Calculated properties

At the r²SCAN level, a Pt₆HfO₈(110) slab (Fm3̄m) (remark: may be polar) shows a surface formation energy of 1.30 J/m2.
According to r²SCAN+rVV10, a KCu₃Se₂(0001) slab (P3̄m1) has a surface formation energy of 0.33 J/m2.
According to r²SCAN, a Cs₅KTi₂O₇(011) slab (P1̄) has a surface formation energy of 0.34 J/m2.
At the r²SCAN+rVV10 level, the (13-40) surface of WTe (P63/m) shows a surface formation energy of 0.19 J/m2.
According to PBEsol, a Li₂Cu₅S₅(311̄) slab (C2) has a surface formation energy of 0.44 J/m2.
According to r²SCAN+rVV10, a MoSe₂(0001) slab (P6̄m2) has a surface formation energy of 0.12 J/m2.
According to r²SCAN, a ZrZnAs₂(011̄1) slab (P3m1) has a surface formation energy of 0.59 J/m2.
According to r²SCAN+U, a BiFeO₃(011) slab (Pna2₁) has a surface formation energy of 0.90 J/m2.
According to r²SCAN+rVV10, a Li₂Mg₁₂ScAlO₁₆(101̄4) slab (R3̄m) has a surface formation energy of 1.23 J/m2.
At the r²SCAN level, a ZrMoN₂(103) slab (Pnma) shows a surface formation energy of 1.98 J/m2.
According to PBEsol, a Mg₂Rh₃Sb(011̄2) slab (R3̄m) has a surface formation energy of 1.38 J/m2.
At the r²SCAN level, a TiNiP(013) slab (Pnma) (spin polarisation off) shows a surface formation energy of 2.03 J/m2.
According to r²SCAN, a half-Heusler YNiBi(100) slab (F4̄3m) (spin polarisation off) (remark: may be polar) has a surface formation energy of 1.21 J/m2.
At the r²SCAN level, a VTc₄Si₃(321) slab (I4/mcm) shows a surface formation energy of 2.40 J/m2.
At the r²SCAN level, a Mn₃N(112̄1) slab (P6₃22) shows a surface formation energy of 1.58 J/m2.
According to r²SCAN+rVV10, a Tl₂PbBi₂(107) slab (I4mm) (remark: perhaps lowered by a distortion) has a surface formation energy of 0.38 J/m2.